Calculated properties

We ran PBE on HfSi5C5Sn [P3m1, no. 156] (under 15 GPa) and found that its calculated electronic band gap is 0.0 eV.

When Al3PAsSb [Imm2, no. 44] is calculated with r²SCAN, the calculated electronic band gap is 1.4 eV.

When RbAgI2 [P-3m1, no. 164] (under 3 GPa) is calculated with HSE06, the calculated electronic band gap is 3.6 eV.

When CdAu2Sn [F-43m, no. 216] is calculated with PBE, the calculated electronic band gap is 0.0 eV.